Crystal	Case	Method	Remark	Thermodynamic charge-state transition energy (+3/+2) measured from the valence band top of amorphous InGa3Zn2O8 [eV]
V_O + H near the interface of a-Al2O3 on a-InGa3Zn2O8	in the amorphous InGa3Zn2O8, 0.8 Å away from interface 2	TASK	one site in one model; one charge is only metastable; the passivant doesn't stay bonded at the defect; includes a wider rearrangement of the stack; the same calculation in HSE06 missed its lab check	4.18